La2SnO2S3 [#62] by DFT-HSE06 => calculated minimum direct band gap 2.81 eV, calculated fundamental gap including spin–orbit effects 2.76 eV
InMo3Te3 [#176] by r2SCAN+rVV10 => magnetic moment per atom 0.0 μB per atom
Mg8GaIr7F48 [#148] by DFT-r2SCAN (remark: the magnetic order is undecided) => magnetic moment per atom 0.1 μB per atom
Sc2InS4 [#12] by DFT-r2SCAN => shear modulus G 26 GPa, Young's modulus E 66 GPa
Ag3Sn3Ge2P6 [#217] by DFT-r2SCAN => bulk elastic modulus 63 GPa
La2MgSnO6 [#14] by r2SCAN+rVV10, averaged at 300 K => mean hole effective mass mh* 1.83 mₑ
Ca2Pd3Sb4 [#139], neutral V_Sb center by DFT-r2SCAN => change in net magnetic moment per vacancy 0.00 μ_B
Hg2SnSe4 [#82] by r2SCAN+rVV10 => shear modulus G 16 GPa, Young's modulus E 41 GPa
ordered Hg0.8Cd0.2Se [#119] by DFT-PBEsol => E_form -0.3 eV/atom
Sc2OsPb [#123] by DFT-r2SCAN (remark: with spin-orbit coupling) => signed distance to the hull of all other phases (positive above) 36 meV per atom
La2CoIrO6 [P21/c], (100) surface by DFT-r2SCAN => surface energy per unit area 1.4 J/m²
BaCN2 [#140] by DFT-r2SCAN => shear modulus G 30 GPa, Young's modulus E 77 GPa
Li4Ni3Ti5O16 [#1] by r2SCAN+U+rVV10 (remark: the magnetic order is undecided) => largest atomic magnetic moment 1.66 μ_B, saturation magnetisation μ_0M_s 0.08 T, FM stabilisation energy against the most favourable competing order -1 meV per magnetic atom
LiNiAsO4 [#74] by DFT-HSE06 => calculated minimum direct band gap 4.70 eV, density 5.04 g/cm³, signed distance to the hull of all other phases (positive above) 12 meV per atom
AgZn2GaS4 [#82] by DFT-r2SCAN => density 4.42 g/cm³, signed distance to the hull of all other phases (positive above) 22 meV per atom, cohesive energy (E_coh) 3.34 eV/atom
La2ZnSnO6 [#14] by DFT-HSE06 => calculated energy gap 4.7 eV
Pb16Ti15TaO48 [#107] by DFT-r2SCAN => bulk elastic modulus 74 GPa
Sr3Rh2Sb2 [#57], (100) slab by r2SCAN+rVV10 => vacuum work function 2.8 eV
Sr3Ga2O6 [I4/mmm], (001) surface by DFT-r2SCAN => surface energy per unit area 0.8 J/m²
C15 CaIr2 [Fd-3m] by DFT-r2SCAN => density 13.21 g/cm³, signed distance to the hull of all other phases (positive above) 21 meV per atom, cohesive energy (E_coh) 5.97 eV/atom, density of states at the Fermi energy 0.61 per eV per atom
Sr3Sn2O7 [#63], (100) slab by DFT-r2SCAN => IP 4.5 eV
CaV2O6 [#12] by DFT-HSE06 => calculated energy gap 4.5 eV
Sr3Hf2O7 [Ccce], (010) surface, slab: large by the study of adsorption in HSE06+D4 (starting from r2SCAN's structures) => HSE06-D4 Ead of F 0.844 eV
LiPd2Tl [I4/mmm], (112) surface by DFT-r2SCAN => vacuum work function 4.1 eV